| crystal | symmetry | case | theory | remark | result | observed |
|---|---|---|---|---|---|---|
| MoSrN₃ | P1 | for T = 300 K | DFT-r2SCAN | - | lattice thermal conductivity 5.2 W/m-K; κ_L (isotopically pure) 5.3 W/m-K; κ_lat (grain size 100 nm) 3.6 W/m-K; lattice thermal diffusivity (D_lat) 2.4 mm²/s; constant-volume volumetric heat capacity ρc_v 2.16 MJ/(m³ K); heat-capacity-weighted mean anharmonic linewidth relative to frequency (%) 1.6 | - |
| CoMgTeO₆ | P3̄1c | for T = 300 K | r2SCAN+U | - | frequency at 50% cumulative lattice thermal conductivity 86 cm-1; frequency at 90% cumulative lattice thermal conductivity 185 cm-1 | - |
| VAgOF₄ | P2₁/c | holes | r2SCAN + spin-orbit coupling | The holes are so heavy that they may hop rather than move in bands, which the calculation assumes | maximum power factor per unit relaxation time (PF/τ) at room temperature 6.8 ×10¹⁰ W/(m K² s); maximum power factor per unit relaxation time (PF/τ) at 600 K 6.4 ×10¹⁰ W/(m K² s); maximum power factor per unit relaxation time (PF/τ) at 900 K 5.3 ×10¹⁰ W/(m K² s) | - |
| β-V₂O₅ | P2₁/m | - | r2SCAN + spin-orbit coupling | - | intrinsic Seebeck coefficient along the direction of highest electrical conductivity at 900 K -735 uV/K; 900 K undoped thermopower along the axis of second-highest σ -823 uV/K; Seebeck coeff. (intrinsic, 3rd most conductive direction, 900 K) 1000 uV/K | - |
| tri-alpha-PbO2-type Ta₂ZnO₆ | - | - | DFT-r2SCAN | - | calculated lowest direct bandgap including spin-orbit interaction 3.50 eV | band gap = 4.36 eV |
| NdZnPO | R-3m | holes | r2SCAN + spin-orbit coupling | - | maximum power factor per unit relaxation time (PF/τ) at room temperature 9.7 ×10¹⁰ W/(m K² s); maximum power factor per unit relaxation time (PF/τ) at 600 K 21 ×10¹⁰ W/(m K² s); maximum power factor per unit relaxation time (PF/τ) at 900 K 30 ×10¹⁰ W/(m K² s) | - |
| Mn₃Sr₄O₈Cl₂ | I4/mmm | - | r2SCAN+U+rVV10 | - | one-dimensional rms displacement of Sr atoms at 0 K 0.039 angstrom; one-dimensional rms displacement of Mn atoms at 0 K 0.035 angstrom; one-dimensional rms displacement of O atoms at 0 K 0.058 angstrom; one-dimensional rms displacement of Cl atoms at 0 K 0.054 angstrom | - |
| ScCuBi₂S₅ | Cmc2₁ | - | DFT-r2SCAN | - | hull distance 21 meV atom⁻¹; cohesion energy 3.91 eV atom⁻¹; calculated density 5.52 g cm⁻³; formation energy per atom including spin-orbit coupling -0.820 eV atom⁻¹ | - |